DFT results

Task: estimate the PBEsol result for a Pt substitutional on Ga (PtGa) in rhombohedral ZnInGaO₄ (R3m, No. 160) (ordered structure, neutral charge state with 1 unpaired electron) (remark: its small supercell probably lowers the symmetry).
Answer: minimum platinum–oxygen separation r_min 2.00 Å, Pt–O stretching force constant for the nearest O atom 12.7 eV/Å², d(Pt–O) for the 2nd closest O atom 2.01 Å, Pt–O stretching force constant for the 2nd nearest O atom 9.7 eV/Å², d(Pt–O) for the 3rd nearest O atom 2.02 Å and Pt–O stretching force constant for the 3rd nearest O atom 12.1 eV/Å²